Relaxed structures from a DFT study of AlH adsorbed on Al-terminated NiAl(100)

They can include metastable forms and reference structures, such as a clean host or a free molecule. Learned potentials proposed many of the starting structures, and made any amorphous part.

A slab (Al49HNi36), relaxed in rev-vdW-DF2 with the first 48 atoms held:
86
Lattice="10.3862 0 0 -3.9947 9.5872 0 0 0 25" pbc="T T F"
Al 1.997 0.4 6
Al 5.992 1.198 6
Al -0.399 1.997 6
Al 3.595 2.796 6
Al 7.59 3.595 6
Al 1.198 4.394 6
Al 5.193 5.193 6
Al -1.198 5.992 6
Al 2.796 6.791 6
Al 6.791 7.59 6
Al 0.399 8.389 6
Al 4.394 9.188 6
Ni 0 0 7.44
Ni 3.995 0.799 7.44
Ni 7.989 1.598 7.44
Ni 1.598 2.397 7.44
Ni 5.593 3.196 7.44
Ni -0.799 3.995 7.44
Ni 3.196 4.794 7.44
Ni 7.19 5.593 7.44
Ni 0.799 6.392 7.44
Ni 4.794 7.19 7.44
Ni -1.598 7.989 7.44
Ni 2.397 8.788 7.44
Al 1.997 0.4 8.881
Al 5.992 1.198 8.881
Al -0.399 1.997 8.881
Al 3.595 2.796 8.881
Al 7.59 3.595 8.881
Al 1.198 4.394 8.881
Al 5.193 5.193 8.881
Al -1.198 5.992 8.881
Al 2.796 6.791 8.881
Al 6.791 7.59 8.881
Al 0.399 8.389 8.881
Al 4.394 9.188 8.881
Ni 0 0 10.321
Ni 3.995 0.799 10.321
Ni 7.989 1.598 10.321
Ni 1.598 2.397 10.321
Ni 5.593 3.196 10.321
Ni -0.799 3.995 10.321
Ni 3.196 4.794 10.321
Ni 7.19 5.593 10.321
Ni 0.799 6.392 10.321
Ni 4.794 7.19 10.321
Ni -1.598 7.989 10.321
Ni 2.397 8.788 10.321
Al 1.982 0.389 11.766
Al 6.007 1.209 11.766
Al -0.392 1.974 11.797
Al 3.6 2.815 11.766
Al 7.607 3.569 11.767
Al 1.223 4.396 11.797
Al 5.162 5.199 11.768
Al -1.167 5.986 11.768
Al 2.772 6.789 11.797
Al 6.773 7.616 11.767
Al 0.395 8.37 11.766
Al 4.386 9.211 11.797
Ni 7.19 5.593 13.028
Ni 3.995 0.799 13.184
Ni 1.661 2.355 13.23
Ni 5.616 3.231 13.191
Ni -0.801 3.996 13.214
Ni 4.796 7.189 13.214
Ni -1.621 7.955 13.191
Ni 2.333 8.83 13.23
Ni 7.998 1.652 13.357
Ni 3.242 4.822 13.357
Ni 0.752 6.363 13.357
Ni 6.383 9.533 13.357
Al 2.03 0.358 14.609
Al 5.959 1.24 14.609
Al -0.349 2.018 14.625
Al 3.647 2.782 14.61
Al 1.199 4.34 14.625
Al 2.796 6.845 14.625
Al 0.348 8.403 14.61
Al 4.344 9.168 14.625
Al 7.577 3.674 14.715
Al 5.271 5.212 14.715
Al -1.276 5.973 14.715
Al 6.804 7.511 14.715
Al 7.19 5.592 16.546
H 7.19 5.592 18.144

A slab (Al49HNi36), relaxed in rev-vdW-DF2 with the first 48 atoms held:
86
Lattice="10.3862 0 0 -3.9947 9.5872 0 0 0 25" pbc="T T F"
Al 1.997 0.4 6
Al 5.992 1.198 6
Al -0.399 1.997 6
Al 3.595 2.796 6
Al 7.59 3.595 6
Al 1.198 4.394 6
Al 5.193 5.193 6
Al -1.198 5.992 6
Al 2.796 6.791 6
Al 6.791 7.59 6
Al 0.399 8.389 6
Al 4.394 9.188 6
Ni 0 0 7.44
Ni 3.995 0.799 7.44
Ni 7.989 1.598 7.44
Ni 1.598 2.397 7.44
Ni 5.593 3.196 7.44
Ni -0.799 3.995 7.44
Ni 3.196 4.794 7.44
Ni 7.19 5.593 7.44
Ni 0.799 6.392 7.44
Ni 4.794 7.19 7.44
Ni -1.598 7.989 7.44
Ni 2.397 8.788 7.44
Al 1.997 0.4 8.881
Al 5.992 1.198 8.881
Al -0.399 1.997 8.881
Al 3.595 2.796 8.881
Al 7.59 3.595 8.881
Al 1.198 4.394 8.881
Al 5.193 5.193 8.881
Al -1.198 5.992 8.881
Al 2.796 6.791 8.881
Al 6.791 7.59 8.881
Al 0.399 8.389 8.881
Al 4.394 9.188 8.881
Ni 0 0 10.321
Ni 3.995 0.799 10.321
Ni 7.989 1.598 10.321
Ni 1.598 2.397 10.321
Ni 5.593 3.196 10.321
Ni -0.799 3.995 10.321
Ni 3.196 4.794 10.321
Ni 7.19 5.593 10.321
Ni 0.799 6.392 10.321
Ni 4.794 7.19 10.321
Ni -1.598 7.989 10.321
Ni 2.397 8.788 10.321
Al 1.995 0.391 11.754
Al 5.991 1.207 11.782
Al -0.409 1.992 11.752
Al 3.608 2.808 11.762
Al 7.594 3.581 11.774
Al 1.205 4.404 11.756
Al 5.196 5.187 11.786
Al -1.193 5.988 11.772
Al 2.786 6.793 11.762
Al 6.788 7.585 11.763
Al 0.401 8.397 11.772
Al 4.387 9.19 11.781
Ni 3.952 0.838 13.229
Ni 1.599 2.394 13.172
Ni -0.76 3.968 13.209
Ni 3.2 4.808 13.231
Ni 7.193 5.586 13.216
Ni 2.403 8.786 13.241
Ni 6.385 9.584 13.198
Ni 7.991 1.588 13.294
Ni 5.613 3.197 13.309
Ni 0.783 6.401 13.278
Ni 4.759 7.183 13.25
Ni -1.582 7.985 13.251
Al 1.965 0.416 14.604
Al 5.965 1.172 14.621
Al -0.363 1.987 14.606
Al 3.564 2.824 14.609
Al 7.64 3.608 14.619
Al 1.212 4.364 14.597
Al -1.204 5.96 14.62
Al 2.745 6.782 14.623
Al 6.823 7.596 14.59
Al 0.389 8.434 14.61
Al 5.227 5.172 14.695
Al 4.422 9.219 14.695
H 3.063 6.841 16.318
Al 4.821 7.196 16.36
